DFT results

| Compound | Case | Theory | Remark | ⁶⁷Zn quadrupole coupling constant (C_Q) [MHz] | Quadrupolar asymmetry parameter ηQ |
|---|---|---|---|---|---|
| glassy InGaZnO4 | Zn atom (neighbours O at 1.90, 1.91 and 2.12 Å; H at 1.63 Å; nearest metal Ga at 3.00 Å; 1.63 Å from the defect) at an O vacancy holding two H (charge 0; as two H on metals; the missing O was bonded to 2 Ga and 1 Zn; nearest metals Ga at 1.7 Å, Ga at 1.9 Å, Zn at 2.0 Å, Zn at 3.8 Å and In at 3.9 Å) | LAK on r2SCAN geometries | such values missed their lab check; a learned potential made the glass | 31.5 | 0.59 |